Calculations on an O vacancy with added F (charge +1; 2.1 Å into the amorphous Al2O3 from the interface; nearest its centre are F at 0.0 Å, Al at 1.8 Å and Al at 2.3 Å) in a stack of amorphous Al2O3 on amorphous InGaZn4O7 with PBEsol on HSE06 geometries (remark: atoms' shifts narrowly missed their lab check; one small model of the interface) yield an initial-state O 1s binding energy shift due to the defect, for a single atom 3.1 Å from the defect centre of 0.39 eV. Calculations on a Si dangling bond (backed by two O and one Si) with Sb in place of the Si (charge 0; 1.7 Å into the amorphous SiO2 from the interface; nearest its centre are Sb at 0.0 Å, O at 1.9 Å and O at 1.9 Å) in a stack of (110)Si/SiO$_{2}$ structure with PBEsol on HSE06 geometries (remark: atoms' shifts narrowly missed their lab check; one small model of the interface) yield a defect-induced O 1s XPS binding energy shift in the initial-state approximation, averaged over 2 atoms located 1.9 Å from the center of the defect of -0.34 eV, an initial-state Si 2p binding energy shift due to the defect, for a single atom 2.6 Å from the defect centre of 0.12 eV, an initial-state O 1s binding energy shift due to the defect, for a single atom 3.2 Å from the defect centre of 0.13 eV, an initial-state O 1s binding energy shift due to the defect, for a single atom 3.3 Å from the defect centre of 0.14 eV, a defect-induced Si 2p XPS binding energy shift in the initial-state approximation, averaged over 2 atoms located 3.4 Å from the center of the defect of -0.25 eV and an initial-state O 1s binding energy shift due to the defect, for a single atom 3.5 Å from the defect centre of 0.10 eV.